{"formula": "HfGeSiN4", "sg": "Pm", "xc": "DFT-PBE", "electron effective mass [m_e]": 0.38}
{"formula": "GeSiN2O", "sg": "Cm", "case": "+2% biaxial strain in the (001) plane, other dimensions held", "xc": "DFT-PBEsol", "electron effective mass [m_e]": 0.44}
{"formula": "perovskite MgGeO3", "sg": "Pnma", "case": "+1% biaxial strain in the (001) plane", "xc": "DFT-PBEsol", "electron effective mass [m_e]": 0.37}
{"formula": "MoWSSe3", "sg": "P3m1", "case": "under uniaxial strain of +1.5% in the [0001] direction", "xc": "DFT (LDA)", "remark": "doubtful", "electron effective mass [m_e]": 0.58}
{"formula": "BaPbTi2O6", "sg": "I4mm", "xc": "DFT-PBEsol", "remark": "doubtful", "electron effective mass [m_e]": 0.67}
{"formula": "Mg2TiSnO6", "sg": "R3", "case": "(10-10) biaxial strain, ε = -2.4%", "xc": "DFT-PBEsol", "electron effective mass [m_e]": 0.80}
{"formula": "Na3BN2", "sg": "P2_1/c", "xc": "DFT-r2SCAN", "electron effective mass [m_e]": 0.46}
{"formula": "ZrTiSn2S8", "sg": "C2/m", "xc": "DFT-r2SCAN", "electron effective mass [m_e]": 0.27}
{"formula": "Ge3Si3N8", "sg": "P-6", "case": "(0001) biaxial strain, ε = +1%", "xc": "optB88-vdW", "electron effective mass [m_e]": 0.35}
{"formula": "K3SbTe4", "sg": "R3c", "xc": "PBEsol+D3(BJ)", "electron effective mass [m_e]": 0.45}
{"formula": "Al2O3", "sg": "R-3", "xc": "DFT-PBE", "electron effective mass [m_e]": 0.38}
{"formula": "Ge2SiN4", "sg": "Cc", "case": "under +3.38% shear between [010] and [001]", "xc": "optB88-vdW", "electron effective mass [m_e]": 0.31}
{"formula": "Zn8S5Se3", "sg": "P3m1", "case": "+2% biaxial strain in the (0001) plane", "xc": "DFT-r2SCAN", "electron effective mass [m_e]": 0.17}
{"formula": "ScIn2YN4", "sg": "C2/m", "xc": "revTPSS", "electron effective mass [m_e]": 0.19}
{"formula": "KAuSeO6", "sg": "P312", "case": "at a pressure of 12 GPa", "xc": "mBJ", "electron effective mass [m_e]": 2.36}
{"formula": "Ga2Al5As7", "sg": "C2", "case": "-1.5% biaxial strain in the (100) plane", "xc": "DFT-PBE", "electron effective mass [m_e]": 0.35}
{"formula": "MoWO6", "sg": "Amm2", "xc": "DFT-PBE", "electron effective mass [m_e]": 0.46}
{"formula": "SiO2", "sg": "Cc", "case": "at a pressure of 4 GPa", "experiment": "SiO2 (amorphous): electron mass = 0.5 m_e (film, tunnelling effective mass, thermally grown thin oxide, Fowler-Nordheim tunnelling)", "xc": "DFT-PBEsol", "electron effective mass [m_e]": 0.51}
{"formula": "La2ScAlO6", "sg": "P4/mmm", "xc": "LAK", "electron effective mass [m_e]": 0.58}
{"formula": "W3MoS8", "sg": "Imm2", "xc": "GFN1-xTB (tight binding)", "remark": "doubtful", "electron effective mass [m_e]": 0.88}
{"formula": "TiSi5N8", "sg": "I-4", "xc": "DFT-PBEsol", "remark": "doubtful", "electron effective mass [m_e]": 3.39}
{"formula": "spinel Y2CaS4", "xc": "DFT-PBEsol", "electron effective mass [m_e]": 0.51}
{"formula": "Sc2GeSiO7", "sg": "Cm", "xc": "DFT-PBEsol", "electron effective mass [m_e]": 2.40}
{"formula": "cubic BaCl2", "sg": "Fm-3m", "case": "under uniaxial strain of +1.5% in the [001] direction", "xc": "GLLB-SC", "remark": "doubtful", "electron effective mass [m_e]": 0.90}
{"formula": "ScBN2", "sg": "Pmma", "xc": "rVV10", "electron effective mass [m_e]": 0.35}
{"formula": "GaAlSb2", "sg": "F-43m", "xc": "DFT-PBE", "electron effective mass [m_e]": 0.05}
{"formula": "β-Si3N4", "sg": "P63/m", "case": "+1.5% shear strain between [1-100] and [11-20]", "experiment": "Si3N4 (amorphous): electron mass = 0.5 m_e (film, approximate value)", "xc": "GFN1-xTB (tight binding)", "electron effective mass [m_e]": 1.27}
{"formula": "Zn2SSe", "sg": "P3m1", "xc": "PBE+D3", "electron effective mass [m_e]": 0.13}
{"formula": "BiSbSe3", "sg": "Cm", "xc": "r2SCAN+D3(BJ)", "electron effective mass [m_e]": 0.15}
{"formula": "In5Al3N8", "sg": "C2/m", "case": "+1% (010) biaxial strain, out-of-plane dimension fixed", "xc": "DFT-r2SCAN", "electron effective mass [m_e]": 0.16}
{"formula": "Cs2AgBiBr6", "sg": "Fm-3m", "xc": "DFT-PBEsol", "electron effective mass [m_e]": 0.28}
{"formula": "Sb2SSeI2", "sg": "Pmn2_1", "case": "under +1.8% shear between [100] and [001]", "xc": "PBE+D3(BJ)", "electron effective mass [m_e]": 0.33}